Calculated properties

ZnInGaO4 (indium gallium zinc oxide) (R3m) by Boltzmann equation in r²SCAN → wave-like tunneling fraction of the lattice thermal conductivity at 300 K from the Boltzmann transport equation with r2SCAN 1.00 %, max/min LTC anisotropy at 300 K (DFT-r2SCAN + BTE) 1.51, r2SCAN BTE phonon thermal conductivity κph in the direction of poorest heat conduction at 300 K 16.75 W/m-K, mean phonon Γ/ω at 300 K (r2SCAN BTE) 1.40 %, Tr(κL)/3 (r2SCAN, T = 300 K) 22.4 W/m-K
BeCd4Te5 (I-4) by Boltzmann equation in r²SCAN+rVV10 → wave-like tunneling fraction of the lattice thermal conductivity at 300 K from the Boltzmann transport equation with r2SCAN 2.53 %, max/min LTC anisotropy at 300 K (DFT-r2SCAN + BTE) 1.16, r2SCAN BTE phonon thermal conductivity κph in the direction of poorest heat conduction at 300 K 3.26 W/m-K, mean phonon Γ/ω at 300 K (r2SCAN BTE) 1.45 %, average lattice thermal conductivity at 300 K (r2SCAN+rVV10) 3.62 W/m-K